Simulation summary

| formula | space group | functional | remark | result | observed |
|---|---|---|---|---|---|
| Mn5Rh6Ti | #65 | r²SCAN | - | worst-axis resistivity scaling figure of merit ρ0 × λ 14.8 ×10⁻¹⁶ Ω m²; transport spin polarization -9 % | - |
| Al2Fe3Si | #194 | r²SCAN | - | unscreened free-carrier plasma energy ħω_p 2.06 eV; lowest-energy plasmon 19.63 eV; solar absorptance at zero transmittance 46 %; daylight transmission at 10 nm thickness 19 %; spectral width of the indefinite-permittivity range 0.00 eV; average interband contribution to Im(ε) in the 800–2500 nm range 34 | - |
| Al9Ru2Y3 | #71 | r²SCAN | - | closest Al–Al contact distance 2.57 angstrom; nearest-neighbour bond length d(Ru–Al) 2.57 angstrom; nearest-neighbour bond length d(Y–Ru) 3.01 angstrom; nearest-neighbour bond length d(Y–Al) 3.12 angstrom | - |
| Ca3AuIn3Si2 | P-62m | r²SCAN | - | E_f -0.59 eV atom⁻¹ | - |
| La3O10Re2 | #12 | r²SCAN | - | VB1–VB2 splitting in the spin channel of the VBM 0.93 eV | - |
| BaSrLaBiO6 | P222 | r²SCAN | - | a-axis hole effective mass 4.2 mₑ; hole effective mass along [010] 4.7 mₑ; mh* along c 6.9 mₑ | - |
| rock salt IRb | - | r²SCAN+rVV10 | - | bulk modulus B 13 GPa | bulk modulus = 10.6 GPa (rocksalt, 293 K) |
| K2Li2O4Th | #12 | r²SCAN | - | mean atomic volume 15.3 A^3/atom | - |
| K8PoSb2 | #71 | r²SCAN+rVV10 | - | electron occupation of the 3p subshell per potassium atom 6.0; centroid of the occupied K 3p PDOS (E_VBM = 0) -14.91 eV; electron occupation of the 5s subshell per antimony atom 1.8; centroid of the occupied Sb 5s PDOS (E_VBM = 0) -7.26 eV; electron occupation of the 5p subshell per antimony atom 4.8; centroid of the occupied Sb 5p PDOS (E_VBM = 0) -0.37 eV | - |
| Cs3Nd2TbTe6 | #12 | r²SCAN+rVV10 | - | a-axis hole effective mass 0.39 mₑ; hole effective mass along [010] 0.39 mₑ; effective mass of holes along c* 2.5 mₑ | - |
| SrSnOTe | Pnma | r²SCAN+rVV10 | - | bandgap pressure coefficient αP 109 meV/GPa; calculated dE_g/d ln V -3.16 eV; calculated rate of change of the minimum vertical gap with the natural logarithm of volume -2.56 eV; incompressibility K 29.1 GPa | - |
| GaRhTh | #189 | r²SCAN | metallic, and in good metals electrons carry most of the heat | Wiedemann–Franz electronic thermal conductivity at 300 K 15 W m⁻¹ K⁻¹; bulk modulus divided by modulus of rigidity 3.09; longitudinal wave speed cL 4.06 km/s; transverse elastic wave velocity vt 1.93 km/s; average sound velocity 2.17 km/s; Debye temperature θD 237 K; amorphous limit of the lattice thermal conductivity 0.59 W m⁻¹ K⁻¹ | - |
| CuSb3V2 | #115 | r²SCAN | - | intraband plasma frequency 2.76 eV; root-mean-square Fermi velocity 5.01 ×10⁵ m/s; bulk resistivity × electron mean free path 34.9 ×10⁻¹⁶ Ω m²; lowest free-carrier plasma energy 1.39 eV; maximum plasma frequency 3.24 eV; ρλ product along the best axis 26.1 ×10⁻¹⁶ Ω m² | - |
| Mg2Mn12P7 | P-6 | r²SCAN | - | net magnetic moment μ 0.00 Bohr magnetons per atom | - |
| Co2Fe3Rh | #123 | r²SCAN | - | net magnetic moment μ 2.34 Bohr magnetons per atom | - |
| AlAu2Ta | #99 | r²SCAN | - | E_f -0.26 eV atom⁻¹ | - |